Na3ScBr6 in P2_1/c by r2SCAN => electronic permittivity 3.22, lowest optical vibration 29 cm⁻¹, highest vibration at Γ, with the longitudinal shift 285 cm⁻¹, largest principal refractive index 1.80, largest principal Born charge of Sc 3.59 e
BiInTe3 in R3m by r2SCAN => electronic permittivity 19.39
Tl3ScF6 in R-3 by r2SCAN => electronic permittivity 3.14, lowest optical vibration 45 cm⁻¹, top vibration frequency 509 cm⁻¹
Bi2SnSe4 in R-3m by r2SCAN => electronic permittivity 18.95
PtHf2N2I4 in C2/m by r2SCAN => electronic permittivity 5.76
AgAuBr4 in I4/mcm by r2SCAN => electronic permittivity 7.74
Rb2SnF6 in P-3m1 by r2SCAN => electronic permittivity 2.10, lowest optical vibration at Γ 66 cm⁻¹, highest vibration at Γ, with the longitudinal shift 589 cm⁻¹
K2MoO4 in C2/m by r2SCAN => electronic permittivity 2.65
low-temperature monoclinic BaBiO3 in P21/c by r2SCAN => electronic permittivity 8.40, lowest optical vibration at Γ 26 cm⁻¹, highest vibration at Γ, with the longitudinal shift 568 cm⁻¹, mean frequency of the polar vibrations 138 cm⁻¹ [experimental value: BaBiO3 (C2/m): electronic permittivity = 5.7]
Na4Ti11O24 in Cmcm by r2SCAN => electronic permittivity 4.84, lowest optical vibration 32 cm⁻¹, highest vibration at Γ, with the longitudinal shift 976 cm⁻¹, frequency of Na in step with its own copies 132 cm⁻¹
Pb2CdO2I2 in C2/m by r2SCAN => electronic permittivity 5.78
Sm2Bi2Si3O12 in I2_13 by r2SCAN => electronic permittivity 3.63, lowest optical vibration 35 cm⁻¹, highest vibration at Γ, with the longitudinal shift 1004 cm⁻¹, width of negative permittivity between 770 and 1250 cm⁻¹ 106 cm⁻¹
BeAlF5 in P321 by r2SCAN => electronic permittivity 1.79
monoclinic NaSbS2 in C2/c by r2SCAN => electronic permittivity 6.87, lowest optical vibration 57 cm⁻¹, highest vibration at Γ, with the longitudinal shift 341 cm⁻¹, frequency of Na in step with its own copies 142 cm⁻¹
NaNbO3 in R3m by r2SCAN => electronic permittivity 4.74, lowest optical vibration at Γ 92 cm⁻¹, highest vibration at Γ, with the longitudinal shift 882 cm⁻¹, mean frequency of the polar vibrations 118 cm⁻¹
KReO4 in C2/m by r2SCAN => electronic permittivity 2.61, lowest optical vibration at Γ 35 cm⁻¹, highest vibration at Γ, with the longitudinal shift 1009 cm⁻¹
orthorhombic HCN in Imm2 by r2SCAN => electronic permittivity 2.05, lowest optical vibration at Γ 197 cm⁻¹, highest vibration at Γ, with the longitudinal shift 3256 cm⁻¹, mean frequency of the polar vibrations 207 cm⁻¹
K3ReO2(CN)4 in P-1 by r2SCAN => electronic permittivity 2.55
Na2PdF6 in P321 by r2SCAN => electronic permittivity 2.26, lowest optical vibration at Γ 39 cm⁻¹, highest vibration at Γ, with the longitudinal shift 638 cm⁻¹
NaAlSe2 in Fdd2 by r2SCAN => electronic permittivity 4.50
ZnAl2Se4 in I-4 by r2SCAN => electronic permittivity 5.64, lowest optical vibration at Γ 85 cm⁻¹, highest vibration at Γ, with the longitudinal shift 399 cm⁻¹, polar coupling factor 1/ε∞ − 1/ε0 0.0569
AuOCl in P2_1/c by r2SCAN => electronic permittivity 6.68
CdThSe3 in Cmcm by r2SCAN => electronic permittivity 8.89, lowest optical vibration at Γ 14 cm⁻¹, top vibration frequency 235 cm⁻¹
Ca2BeGe2O7 in P-421m by PBEsol => electronic permittivity 3.34, lowest optical vibration at Γ 68 cm⁻¹, highest vibration at Γ, with the longitudinal shift 859 cm⁻¹, polar coupling factor 1/ε∞ − 1/ε0 0.202